Computed values

Rh3In4 (Cmmm, #65) by TPSS (remark: doubtful: it includes the strain energy of another functional's geometry) → energy of formation -0.39 eV per atom
Mg2Mn2SeTe3 (P-4m2, #115) by LDA (remark: not the ground state) → energy of formation -0.40 eV per atom
Na2Pt3Se4 (Fmmm, #69) by vdW-DF-cx → energy of formation -0.45 eV per atom
La3CuAl3Si2 (P-62m, #189) by PET-OMat-S (machine-learned potential) → energy of formation -0.56 eV per atom
In3B4P4As3 (R3m) by r²SCAN → energy of formation -0.10 eV per atom
Zr6GaZn (P-6m2, #187) by vdW-DF-cx → energy of formation -0.23 eV per atom
CoAuSn4 (P4/mmm, #123) by HSE06 → energy of formation 0.06 eV per atom
Ba2PtCuSb2 (P-6m2, #187) by r²SCAN → energy of formation -0.97 eV per atom
SiSn (P-4m2) by optPBE-vdW → energy of formation 0.17 eV per atom
P2S (P2_1/m, #11) by r²SCAN+D3(BJ) → energy of formation -0.09 eV per atom [measured: P4S2 (phase not stated): formation enthalpy -104 kJ/mol (298 K)]
Mg2In3 (R-3m, #166) by HSE06 → energy of formation -0.08 eV per atom
Y2IrAuC (P4/mmm, #123) by MS0 → energy of formation -0.73 eV per atom
LaAlSeS (Pm) by vdW-DF-C09 (remark: doubtful: it includes the strain energy of another functional's geometry) → energy of formation -1.53 eV per atom
K2GeF2Cl4 (I4/mmm, #139) by HSE06 (remark: doubtful: it includes the strain energy of another functional's geometry) → energy of formation -1.91 eV per atom
Mo3TiC4 (Cmmm, #65) by PBEsol → energy of formation -0.24 eV per atom
magnesium boronitride (P4/mmm, #123), started as Pmmm by r²SCAN → energy of formation -0.99 eV per atom
Cu3ZnGa2 (P4/mmm, #123) by PBEsol → energy of formation -0.06 eV per atom
RuRhInSn (F-43m, #216) by PBEsol → energy of formation -0.24 eV per atom
Hf3Sc5In (Imm2, #44) by LDA (remark: doubtful: it includes the strain energy of another functional's geometry) → energy of formation -0.02 eV per atom
Ta3Nb5Pt2 (Amm2) by LDA (remark: doubtful: it includes the strain energy of another functional's geometry) → energy of formation -0.21 eV per atom
CdGa2S4 (P-42m) by r²SCAN → energy of formation -0.85 eV per atom
Ga2B2AsBi3 (C2, #5) by SevenNet-0 (machine-learned potential) (remark: doubtful: it relaxed to a cell whose proportions differ from the given one's by over 8%) → energy of formation 0.35 eV per atom
MgSi4 (I4/m, #87) by MACE-MPA-0 (machine-learned potential) → energy of formation 0.28 eV per atom
ZrRhPdCu (Pmmm, #47) by rev-vdW-DF2 (remark: doubtful: it includes the strain energy of another functional's geometry) → energy of formation -0.62 eV per atom